Computed values

Calculations on the (001) surface of Ni8Al (I4/mmm) (7.0 Å film) with HISS (remark: doubtful: it includes the strain energy of another functional's geometry) yield a surface energy of 1.2 J m⁻². Calculations on the neutral aluminum vacancy (V_Al) (14-fold site) in Mn2Al5 (No. 166) (28-atom cell) with DFT (PBEsol) yield a mean outward relaxation of the nearest neighbours around the defect of -0.039 Å and a max. displacement of host atoms of 0.263 Å. With r2SCAN+D3(BJ), we obtain for HfZrTiSnS8 (No. 10) an E_form of -1.4 eV atom⁻¹. Calculations on the (11-20) face of NbAu2Ag (No. 160) (7.3 Å film) with r2SCAN meta-GGA yield a nearest-neighbor distance averaged over all atoms of 2.741 Å, a film thickness (nucleus to nucleus) of 5.861 Å and a minimum nearest-neighbour distance of 2.471 Å. With HSE06+D3, we obtain for a sheet of In2TeSe (No. 186) (1 layer) a cleaving energy of 0.2 J m⁻². Calculations on an aluminum-on-gallium substitution (Al_Ga) (site 2 of 3) in Y2RuNi3Ga4 (No. 115) (1 in 16) with r2SCAN meta-GGA yield an average DOS within approximately ±0.4 eV of the Fermi level of 0.554 states/eV per atom. With r2SCAN meta-GGA, we obtain for the (11-20) face of Hf3RhS6 (No. 148) (12.1 Å film) an average DOS within approximately ±0.2 eV of the Fermi level of 0.307 states/eV per atom. With MS0, we obtain for a magnesium-on-copper substitution (Mg_Cu) in stannite Cu2HgSnSe4 (No. 121) (1 in 8) a calculated energy gap between occupied and unoccupied states of 0.000 eV. With WC, we obtain for KNaPtAs2 (No. 63) (remark: doubtful: it includes the strain energy of another functional's geometry) an E_form of -0.4 eV atom⁻¹. Calculations on the (100) face of dizirconium silicide (Zr2Si) (No. 139) (7.7 Å film) with DFT-LDA (remark: doubtful: it includes the strain energy of another functional's geometry) yield a surface energy of 2.2 J m⁻². With DFT (PBEsol), we obtain for an iron-on-copper substitution (Fe_Cu) in hexagonal beta-CuCNS (1 in 8) a substitutional energy of 0.9 eV. Calculations on a gallium-on-aluminum substitution (Ga_Al) in Heusler NbRu2Al (1 in 8) with r2SCAN meta-GGA yield a cell parameter a of 6.154 Å, a mean dopant-site bond length (CN = 8) of 2.676 Å and a relative variation of the volume per atom of 0.014 %. With r2SCAN meta-GGA, we obtain for a bismuth-on-sulfur substitution (Bi_S) (site 1 of 2) in Pb5S2SeTe2 (No. 5) (1 in 6) a substitutional energy of 2.2 eV. Calculations on a gold-on-platinum substitution (Au_Pt) in Pt2B (No. 194) (1 in 16) with MACE-MPA-0 (machine-learned potential) yield a substitutional energy of 0.7 eV. With DFT (PBEsol), we obtain for the (001) face of tin dioxide (SnO2) (No. 227) (4.5 Å film) an electron affinity of 5.1 eV. Experiment gives SnO2 (P42/mnm) an electron affinity of 4.9 eV. With HSEsol, we obtain for a neutral native tungsten interstitial (W_i) in ditungsten trinitride (W2N3) (No. 8) (30-atom cell) (remark: doubtful: the average over energy may be far from the value at the Fermi level itself, and can even change the other way) an average DOS within approximately ±0.4 eV of the Fermi level of 0.080 states/eV per atom.